Computed values

Sn4Se5S3 in Cm, +1.5% uniaxial strain along [001]; PBE+D3(BJ); E_strain: 0.429 meV atom⁻¹; axial stress under uniaxial loading (tensile positive): 0.367 GPa
D019 Ti3Sn in P63/mmc; LDA; volume per atom: 16.9 Å3/atom
Pt7Rh in Amm2, cell parameters taken from Ru7Rh; PBEsol; nearest-neighbor distance averaged over all atoms: 2.617 Å; average distance from the Pt site to its 12 nearest neighbors: 2.664 Å
ordered Si0.5Ge0.5 in P63/mmc; LDA; average DOS within approximately ±0.2 eV of the Fermi level: 0.365 states/eV per atom